First-principles data

## ordered Ga0.25Al0.75As [Pmm2, No. 25]
HSE06 results
calculated minimum direct band gap: 2.118 eV
measured: Ga0.25Al0.75As (alloy, F-43m): smallest direct gap = 2.42 eV (300 K, Schottky barrier photoresponse)

## ordered Ba0.5Sr0.5TiO3 [P4mm, No. 99], [110] axis strained uniaxially by -0.8%
revPBE results
remark: doubtful
directionally averaged hole effective mass (harmonic mean): 1.191 mₑ

## MgSnO3 [R32], -2.4% uniaxial strain along [11-20]
LDA results
volume: 11 Å³ per atom

## ordered Sn0.5Ge0.5O2 [P21/c, No. 14], -0.8% biaxial strain parallel to (001)
rigid-ion Morse (force field) results
total energy per atom referenced to zero strain: 2.227 meV/atom
direction-averaged in-plane stress σip (positive for tension): -4.574 GPa

## y-Y2Si2O7
r²SCAN+D3(BJ) results
E_form: -3.5 eV/atom

## ordered MgS0.5Te0.5 [P3m1, No. 156], +2% biaxial strain parallel to (0001)
PBEsol results
total energy per atom referenced to zero strain: 3.905 meV/atom
direction-averaged in-plane stress σip (positive for tension): 1.089 GPa

## InAlN2 [P3m1], +0.75% uniaxial strain along [1-100]
PBE+D3(BJ) results
CBM effective mass: 0.15 mₑ

## TiCoZn2 [Fm-3m], on the lattice of TiPdZn2
PBE results
total magnetic moment per atom: 0.0 μ_B/atom

## HfSnO4 [P21/m, No. 11]
PBEsol results
CBM effective mass: 0.41 mₑ

## ordered Ge0.5Si2.5C [Pmm2, No. 25], +0.5% biaxial strain parallel to (001)
PBE results
density of electronic states g(E) within roughly 0.2 eV on either side of the Fermi level: 0.072 states/eV per atom
total energy per atom referenced to zero strain: 0.402 meV/atom
direction-averaged in-plane stress σip (positive for tension): 1.070 GPa

## ordered AlP0.5As0.5 [P3m1, No. 156], [0001] axis strained uniaxially by -2.4%
SevenNet-l3i5 (machine-learned potential) results
volume: 22 Å³ per atom

## PbCdSe2 [R-3m, No. 166]
revPBE results
bulk modulus K: 49 GPa